## tetragonal Ni1 Si1 Ti4 (P4/mcc, tetragonal)
DFT-r2SCAN results
ΔE_f: -0.47 eV/atom

## SrVTeO6 (P-31c)
DFT-r2SCAN results
ΔE_f: -2.23 eV/atom